Simulation summary

When the Bi_Se defect (site 2 of 2) in WSSe (P-6m2, #187) (sublattice concentration 1/16) is calculated with PBE+D3(BJ) (remark: doubtful: the moment doesn't fit the electron count, so bands are partly filled on this k-mesh), the computed occupied-unoccupied gap is 0.000 eV.

When the neutral V_Al defect in Ga3AlSb4 (P-43m, #215) (32 atoms/cell) is calculated with DFT (PBE), the computed occupied-unoccupied gap is 0.000 eV.

We ran GFN1-xTB (tight binding) on the P_Si defect (site 5 of 8) in GeSi2 (Cm, #8) (P doping level: 6.25%) and found that its computed occupied-unoccupied gap is 0.000 eV.

We ran PW91 on InGaAs2 (R3m) and found that its computed occupied-unoccupied gap is 0.000 eV.

When the neutral Bi_Sb defect (site 3 of 3) in BiSbTe3 (P1, #1) (30 atoms/cell) is calculated with PBE+D3(BJ), the computed occupied-unoccupied gap is 0.102 eV.

We ran r2SCAN+D3(BJ) on the Bi_Se defect (site 1 of 7) in Hf4Se7Te (Pm, #6) (Bi doping level: 7.14%) (remark: doubtful: the moment doesn't fit the electron count, so bands are partly filled on this k-mesh) and found that its computed occupied-unoccupied gap is 0.000 eV.

When the Sb_Se defect (site 1 of 3) in GaIn3Se3S (P3m1, #156) (sublattice concentration 1/12) is calculated with PBE+D3(BJ), the computed occupied-unoccupied gap is 0.000 eV.

When the neutral Te_Se defect (site 2 of 4) in Sb6Se4Te5 (P1, #1) (30 atoms/cell) is calculated with PBE+D3(BJ), the computed occupied-unoccupied gap is 0.118 eV.

When the Al_Si defect in SiGe (Pmma, #51) (biaxial ε_∥ = -1.2% in (100) ({110} in cubic indices), 1/16 substitution) is calculated with DFT (PBEsol), the computed occupied-unoccupied gap is 0.000 eV.

We ran DFT (PBE) on NiMgF4 (Cmmm, #65) and found that its computed occupied-unoccupied gap is 1.476 eV.

When Ga2NP (P-4m2, #115) is calculated with PBE+D4, the computed occupied-unoccupied gap is 0.000 eV.

When Pb2SSe (P4mm, #99) is calculated with DFT (PBEsol), the computed occupied-unoccupied gap is 0.068 eV.

We ran r2SCAN meta-GGA on Hg substituting for In in SrInSn (P63/mmc) (25% Hg) and found that its computed occupied-unoccupied gap is 0.000 eV.

We ran vdW-DF-cx on Ge3Si (C2/m, #12) (biaxially strained by +0.8% in the (100) plane ({111} in cubic notation)) and found that its computed occupied-unoccupied gap is 0.150 eV.

We ran RPBE on the neutral C_i defect in SnSi4C5 (P3m1, #156) (30 atoms/cell) and found that its computed occupied-unoccupied gap is 0.135 eV.

When Ti-site vanadium in TiKRbCl6 (F-43m, #216) (sublattice concentration 1/4) is calculated with HSE03, the computed occupied-unoccupied gap is 2.210 eV, the M_tot per cell is 1 μ_B and the largest atomic spin magnetic moment is 1.015 μ_B.